First-principles data

Task: estimate the HSE03 result for the Nb-V-Ga compound NbV2Ga2 (space group C2/m).
Answer: DOS within ~0.2 eV of E_F 0.421 states/eV per atom

Task: estimate the DFT (PBEsol) result for a (110)-oriented surface of ordered Hf0.8Zr0.2Co (space group P4/mmm) (4.4 Å thick) (remark: doubtful).
Answer: DOS within ~0.2 eV of E_F 0.791 states/eV per atom and maximum atom-resolved spin moment 0.000 μ_B

Q: What does r2SCAN meta-GGA give for the (001) surface of LaPdSn (space group Pnma) (11.9 Å film)?
A: The DOS within ~0.2 eV of E_F is 0.450 states/eV per atom.

Q: What does DFT-LDA give for a (110) thin film of Ti-Ta-Bi compound Ti2TaBi (t ≈ 12 Å, outermost Bi atoms replaced with Sb)?
A: The DOS within ~0.2 eV of E_F is 0.868 states/eV per atom.

Task: estimate the DFT (PBEsol) result for a (001)-oriented surface of hafnium titanium antimonide (HfTi2Sb) (space group Cmcm) (5.9 Å thick).
Answer: DOS within ~0.2 eV of E_F 1.621 states/eV per atom

Q: What does r²SCAN+rVV10 give for a (110)-oriented surface of Ti-Co-Ni-Zn compound TiCoNiZn (space group F-43m) (6.1 Å thick)?
A: The DOS within ~0.2 eV of E_F is 0.812 states/eV per atom.

Task: estimate the HSE06 hybrid DFT result for a (100)-oriented surface of barium rhodium palladium antimonide (BaRhPdSb2) (space group P4/nmm) (7.0 Å thick).
Answer: DOS within ~0.2 eV of E_F 0.645 states/eV per atom

Q: What does HSEsol give for the Sr-Pd-Au-Sn compound SrPdAuSn2 (space group P4/nmm)?
A: The DOS within ~0.2 eV of E_F is 0.345 states/eV per atom.

Task: estimate the DFT (PBEsol) result for a (100)-oriented surface of lanthanum copper oxide (La4Cu2O) (space group I4/mmm) (9.8 Å thick).
Answer: DOS within ~0.2 eV of E_F 1.091 states/eV per atom

Task: estimate the DFT-LDA result for a (11-20)-oriented surface of Sr-La-Rh compound Sr2LaRh (space group R3m) (10.4 Å thick).
Answer: DOS within ~0.2 eV of E_F 0.835 states/eV per atom

Q: What does DFT (PBEsol) give for Ti4Ru5Si (space group P4/mmm)?
A: The DOS within ~0.2 eV of E_F is 0.189 states/eV per atom, the G_VRH is 119.0 GPa, the Young's modulus (Voigt–Reuss–Hill average) is 307.1 GPa, the c11 is 452.7 GPa, the c12 is 135.6 GPa and the c13 is 140.1 GPa.

Q: What does HSEsol give for a (110)-oriented surface of Ca-Y-Bi compound CaY3Bi4 (space group P2/c) (11.2 Å thick) (remark: doubtful)?
A: The DOS within ~0.2 eV of E_F is 0.493 states/eV per atom.

Task: estimate the DFT-LDA result for an isolated sheet of niobium tin sulfide (NbSn3S8) (space group P2/m) (layer count 2) (remark: doubtful: the cells may differ in a second way, such as a distortion that only some of them made, so their differences needn't come from the stated change).
Answer: DOS within ~0.2 eV of E_F 0.174 states/eV per atom

Task: estimate the DFT-LDA result for copper tin antimonide (CuSnSb) (space group P3m1).
Answer: DOS within ~0.2 eV of E_F 0.404 states/eV per atom and average Fermi velocity 10.02 10⁵ m/s

Q: What does DFT-LDA give for the (010) surface of TaIr5 (space group Cmmm) (11.6 Å film)?
A: The DOS within ~0.2 eV of E_F is 0.872 states/eV per atom.

Q: What does r2SCAN meta-GGA give for a (010)-oriented surface of tantalum vanadium nitride (TaV2N) (space group C2/m) (8.7 Å thick)?
A: The DOS within ~0.2 eV of E_F is 0.661 states/eV per atom.

Task: estimate the DFT (PBEsol) result for a (001)-oriented surface of calcium lanthanum selenide (CaLaSe2) (space group I4_1/amd) (17.8 Å thick) (remark: doubtful: the k-mesh, or the interpolation on it, may be too coarse).
Answer: DOS within ~0.2 eV of E_F 0.343 states/eV per atom

Q: What does DFT (PBEsol) give for a (110)-oriented surface of Co-Pt-Ni compound Co5Pt4Ni4 (space group I4/m) (13.0 Å thick)?
A: The DOS within ~0.2 eV of E_F is 1.221 states/eV per atom, the spin polarisation of the electronic states near the Fermi level is -65.85 % and the maximum atom-resolved spin moment is 1.877 μ_B.

Task: estimate the r2SCAN meta-GGA result for the (10-11) surface of Au4Zn (space group R-3m) (10.0 Å film).
Answer: DOS within ~0.2 eV of E_F 0.292 states/eV per atom

Task: estimate the HSE06 hybrid DFT result for a (10-10)-oriented surface of scandium manganese germanide (Sc2Mn3Ge) (space group P6_3/mmc) (4.2 Å thick).
Answer: DOS within ~0.2 eV of E_F 0.439 states/eV per atom, spin polarisation of the electronic states near the Fermi level 5.66 % and maximum atom-resolved spin moment 3.953 μ_B

Q: What does r2SCAN meta-GGA give for a (10-10)-oriented surface of strontium rhodium antimonide (Sr6RhSb2) (space group P-62m) (15.0 Å thick) (remark: doubtful)?
A: The DOS within ~0.2 eV of E_F is 0.491 states/eV per atom.

Task: estimate the r2SCAN meta-GGA result for a (110)-oriented surface of Ti-Nb-Ru compound Ti3NbRu4 (space group P4/mmm) (10.8 Å thick).
Answer: DOS within ~0.2 eV of E_F 0.640 states/eV per atom

Q: What does DFT (PBEsol) give for a (010)-oriented surface of vanadium iridium telluride (V2IrTe6) (space group C2/m) (7.9 Å thick)?
A: The DOS within ~0.2 eV of E_F is 0.580 states/eV per atom, the spin polarisation of the electronic states near the Fermi level is 37.09 % and the maximum atom-resolved spin moment is 1.672 μ_B.

Q: What does DFT (PBEsol) give for a (001)-oriented surface of HfPo (space group Fm-3m) (8.9 Å thick) (remark: doubtful)?
A: The DOS within ~0.2 eV of E_F is 1.506 states/eV per atom.